Simulation summary

compound & space group & functional & result \\
\hline
orthorhombic Pt$_{2}$RhGa & #69 & DFT (r2SCAN) & occupation n_5d per Pt atom 8.9; normalized first moment of the occupied Pt 5d projected density of states about E$_{F}$ -3.41 eV; occupation n_4d per Rh atom 8.3; normalized first moment of the occupied Rh 4d projected density of states about E$_{F}$ -2.45 eV; occupation n_4s per Ga atom 1.2; normalized first moment of the occupied Ga 4s projected density of states about E$_{F}$ -7.24 eV \\
rhombohedral Co$_{2}$FePdSe$_{6}$ & #146 & DFT (r2SCAN) & ρ × λ (worst axis) 26.4 ×10⁻¹⁶ Ω m²; transport spin polarization 69 % \\
monoclinic Ca$_{13}$Ga$_{14}$ & #12 & DFT (r2SCAN) & average atomic basin volume of calcium from Bader analysis 15.8 Å3; average atomic basin volume of gallium from Bader analysis 31.5 Å3 \\
Y2ScGe2 & P4/mbm & DFT (r2SCAN) & mean atoms-in-molecules (AIM) charge on Y 1.50 e; mean atoms-in-molecules (AIM) charge on Sc 0.85 e; mean atoms-in-molecules (AIM) charge on Ge -1.92 e \\